DFT results

compound; space group; case; method; remark; result; lab value
CdRuGa; #63; -; r²SCAN; -; computed band gap 0.00 eV; -
Ga7P2Bi2Sb3; #160; at 6 GPa; GGA-PBEsol; -; volume 24.5 Å³/atom; -
zirconia; #29; [010]–[100] shear strain: +3%; HSE; -; computed band gap 5.53 eV; unstrained ZrO2 (phase not stated): band gap = 5.8 eV (indirect)
Hf2ZrSn2Se10; #164; under biaxial strain of +2% in the (0001) plane, other dimensions fixed; HSE06+D3; -; "mean distance to the nearest neighbour 2.698 Å; shortest distance from Hf to its first shell of neighbours 2.685 Å; longest distance from Hf to its first shell of neighbours 2.686 Å"; -
Ag2CuPO4; P1; -; BEEF-vdW; -; hole mass (harmonic mean over directions) 2.695 m_e; -
Nb5P; Cmmm; -; BEEF-vdW; doubtful: it includes the strain energy of another functional's geometry; energy of formation -0.23 eV/atom; -
Hf6Zn4InPb; #139; under biaxial strain of +3% in the (001) plane, other dimensions fixed; r²SCAN; -; "mean distance to the nearest neighbour 2.931 Å; shortest distance from Pb to its first shell of neighbours 3.176 Å; longest distance from Pb to its first shell of neighbours 3.290 Å"; -
Si3GeC4; #38; at 3 GPa; HSE; -; computed band gap 2.85 eV; -